Simulation summary

LDA gives a rutile TiO2 supercell (8 formula units) with 1 In and 1 V substituting for Ti atoms (most stable configuration found, cell and ions fully relaxed, P1 symmetry, ideal rutile axes (a ≤ b)) (remark: not checked against measurements) an a of 4.595 angstrom, a b-axis length of 4.601 angstrom, a unit-cell dimension c of 2.950 angstrom, a V/f.u. of 31.19 Å^3 and a maximum deviation of the cell angles from 90° of 0.3 deg.
LDA predicts that polar orthorhombic (Pca21) HfO2 with Al on 6.25% of the cation sites and Ta on 6.25% of the cation sites (stress-free, one quasi-random Hf28Al2Ta2O64 cell) (remark: not checked against measurements) has a lattice constant a of 5.178 angstrom, a b-axis lattice constant of 4.941 angstrom and a cell length c of 4.975 angstrom.
LDA predicts that perovskite SrZrO3 with 2 Ba for Sr in 8 formula units (one quasi-random cell, stress-free, space group P21/m, pseudocubic axes a ≤ b ≤ c) (remark: not checked against measurements) has an a of 4.070 angstrom, a b-axis length of 4.077 angstrom, a unit-cell dimension c of 4.092 angstrom, a V/f.u. of 67.91 Å^3, an avg. ∠M–X–M (X = anion linking MX₆ octahedra) of 157.5 deg and a maximum deviation of the cell angles from 90° of 0.2 deg.
r2SCAN+rVV10 gives zinc blende AlN doped with 58.3% Sc on the cation sites (relaxed lattice parameters and positions (zero stress), one Sc28Al20N48 SQS, no configurational averaging) a lattice constant a of 4.655 angstrom.